Calculated properties

formula, symmetry, functional, energy of formation [eV per atom]
Ac4Se3SBr4, I-42m, PBEsol, -2.14